Simulation summary

When MnOsSi2 (P21) (at 12 GPa) is calculated with GGA-PBEsol, the longest distance from Os to its first shell of neighbours is 2.820 Å and the change in volume is -4.368 %.
We ran r2SCAN meta-GGA on Ru3OsTe4Se4 (C2/m) (+0.75% uniaxial strain along [100]) and found that its longest distance from Os to its first shell of neighbours is 2.610 Å and its mean transverse strain is -0.197 %.
When Os2Sb2TeS (P-1) (uniaxial strain ε = -1.2% along [010]) is calculated with r2SCAN meta-GGA, the longest distance from Os to its first shell of neighbours is 2.898 Å and the mean transverse strain is 0.267 %.